We ran r2SCAN on YMnNi4 (F-43m) and found that its average Bader volume of Y is 13.4 Å3, its average Bader volume of Mn is 13.5 Å3 and its average Bader volume of Ni is 13.7 Å3.

We ran HSE06 on La2TiPd3Sn4 (P-4m2) and found that its calculated VBM–CBM gap is 0.00 eV.

We ran r2SCAN on BaPt2Ga2 (P4/nmm) and found that its average Bader volume of Ba is 23.9 Å3, its average Bader volume of Pt is 25.5 Å3 and its average Bader volume of Ga is 15.1 Å3.

We ran r2SCAN on Na10Be4Si4O17 (P-43m) and found that its K/μ is 1.93, its longitudinal wave velocity is 6.73 km s⁻¹, its shear-wave speed cs is 3.73 km s⁻¹, its mean sound speed is 4.15 km s⁻¹, its θD is 557 K and its minimum lattice thermal conductivity κ_min is 1.6 W/m·K.

When 119Sn Mössbauer spectroscopy of Rb2PbSn2S4 (C2/m) is calculated with r2SCAN+rVV10, the Sn isomer shift δ (vs. CaSnO3 or SnO2) is 2.79 mm/s, the QS(Sn) is 1.12 mm/s, the electric field gradient Vzz at Sn is -13.5 ×10²¹ V/m² and the Sn quadrupolar asymmetry parameter ηQ is 0.02.

When Ta4CuP (P4/mcc) is calculated with r2SCAN, the density of states at the Fermi energy is 0.68 per eV per atom.

When Sc(SeO3)Br (Pnma) is calculated with r2SCAN, the average volume per atom is 17.0 Å^3/atom.

When Ca2MgGa6 (P-3m1) is calculated with r2SCAN, the density of states at the Fermi energy is 0.32 per eV per atom.